{"formula": "interphase-boundary diffusion of Zr along coincidence-matched Cu(111)/Al-terminated α-Al2O3(0001)", "case": "surface cell ratio 13:4, misorientation 13.9°, ε1 = -4.2% and ε2 = -4.2% in Al2O3", "xc": "r2SCAN", "remark": "this method missed its lab check; an idealized interface; metastable, as the host can rebuild around the defect; the cell's two interfaces act on each other across the thin layer", "segregation energy from its most stable site in bulk Cu (negative if bound) [eV]": -2.94}
{"formula": "Zr–N bond cleavage in Zr(OH)3-NHZr(OH)3 (a cluster model of an oxidized zirconium nitride surface) by HCl in aqueous solution", "case": "with 3 extra waters treated explicitly, 1 mol L⁻¹ preassembled etchant, metal first coordinates the incoming group", "xc": "r2SCAN-D4/SMD//B3LYP-D4", "remark": "this method missed its lab check; includes the metal's uptake of water; the metal may hold too few waters; forms with a further bridge, which can be much lower, were left out", "Gibbs energy of the second transition state relative to the separated reactants (Zr-N breaks, 25 °C) [kJ/mol]": -128.5}
{"formula": "V_O + 2 F near the a-HfO2/a-SiO2 interface", "case": "d_int = 5.5 Å (in a-HfO2, from interface #1)", "xc": "r2SCAN", "remark": "one site in one model; not checked against measurements", "binding energy (positive if bound) relative to 2 separate atoms of interstitial F 4.7 Å into the amorphous HfO2 (Fermi level at the CBM of amorphous HfO2) [eV]": 0.07}
{"formula": "single-layer CuAlP2Se6 with the CuInP2S6 structure", "case": "paraelectric phase, fully relaxed", "xc": "LDA", "remark": "not checked against measurements", "energy relative to the polar form [meV per 10-atom cell]": -42.58}
{"formula": "pristine (001) facet of monoclinic-phase HfO2", "case": "ordered monolayer of the phosphonic acid C11H26NO3P (R-PO(OH)2 → RPO3H* + H*, R = 11-aminoundecyl, H* on a surface anion)", "xc": "rev-vdW-DF2", "remark": "this kind of calculation missed its lab check; at one density or more, protons moved, so the layer isn't quite the equation's product; at one density or more, includes a rearrangement of the surface", "packing density with the lowest energy per molecule (out of 2.53 and 3.79) [molecules/nm²]": 2.53}
{"formula": "the reaction CH3* → CH2* + H* on Al/Co-terminated CoAl(110) precovered with 7.7 CH3 per nm²", "case": "0.91 nm² cell", "xc": "harmonic transition-state theory on r2SCAN+rVV10//rev-vdW-DF2", "remark": "the same calculation in rev-vdW-DF2 missed its lab check on clean surfaces' barriers; the energy of spin polarization is rev-vdW-DF2's; the slab's lower magnetic state isn't used", "log10 of the backward rate constant in s⁻¹ (300 °C, per site at unit coverages)": 9.5}
{"formula": "bixbyite In2O3", "sg": "Ia-3", "case": "Al atom occupying an In lattice site paired with a Si atom occupying an In lattice site, charge +1, C1 symmetry, local vibrational mode: the 2nd highest of 8 found about its light atoms, mainly a stretch of O-Si", "xc": "r2SCAN", "remark": "the structure may be metastable in r2SCAN; the defect has a further local mode, which wasn't calculated", "share of the mode's kinetic energy (on an O 1.69 Å from the defect's Si)": 0.58, "share of the mode's kinetic energy (on the defect's Si)": 0.22, "share of the mode's kinetic energy (on an O 1.70 Å from the defect's Si)": 0.08, "share of the mode's kinetic energy (on an O 1.67 Å from the defect's Si)": 0.07, "angle of the motion from a ⟨110⟩ direction (for the defect's Si) [degrees]": 9}
{"formula": "indium aluminum arsenide InAl3As4", "sg": "P-43m", "case": "Co atom occupying an In lattice site, alloy with ordered site occupancies", "xc": "r2SCAN with HSE06 band edges", "remark": "not converged with the cell's size; less sure for a partly filled d or f shell; a charge may not be stable; this method missed its lab check", "transition level above valence band (+1/0) [eV]": 0.04, "transition level below conduction band (+1/0) [eV]": 2.11}
{"formula": "TaN(100) (cubic, clean, distorted)", "case": "Mo atom (in Cl4MoO; bonded to O and 4 Cl, and to N and 2 Ta of the surface) of reacted MoOCl4 (split into Cl4Mo (on N and Ta) and O (on Ta)), coverage 0.65 × 10¹⁴ cm⁻²", "xc": "PBEsol ΔSCF on r2SCAN+rVV10 geometries", "remark": "its lab check passed, but had no case like this; the thin slab distorts; the surface is metastable, as it has a lower form; the slab is probably too thin, so it may be 0.4 eV off; its calibration, in a metal, may not carry over; other products may be lower; less sure for a transition metal in a compound", "core-level Mo 3d5/2 binding energy (from the Fermi level, calibrated to one measured line) [eV]": 228.45}
{"formula": "gaseous dicobalt octacarbonyl (Co2(CO)8)", "case": "C atom (bonded to O and 2 Co; one of 2 alike), in the isolated-molecule limit", "xc": "r2SCAN+rVV10", "bond length C-O [Å]": 1.16, "shortest bond length C-Co [Å]": 1.93, "longest bond length C-Co [Å]": 1.94}
{"formula": "β-Ga2O3", "sg": "C2/m", "case": "Li on Ga's site next to S on O's site, charge -1, spin 1/2, on the Ga site with 4 O at a mean 1.84 Å and the O site with 3 Ga at a mean 1.91 Å, about Cs symmetry, nucleus: Ga with 4 O at 1.79 to 1.88 Å, 3.36 Å from the atom with the most spin, mean of 2 alike", "xc": "DD-PBE0 on HSE06 geometries", "remark": "this charge is never the stable one; the isotropic part lacks core polarization", "isotropic ⁶⁹Ga hyperfine coupling a [MHz]": -9.31, "axial ⁶⁹Ga hyperfine coupling b (A∥ = a + 2b) [MHz]": 0.30}
{"formula": "single Mn atom adsorbed on the Ru(0001) surface at a biaxial tensile strain of 3%", "xc": "RPBE", "remark": "the same calculation in r2SCAN+rVV10 missed its lab check on metal adatoms", "adsorption energy from the free atom (negative if bound) [eV]": -3.129}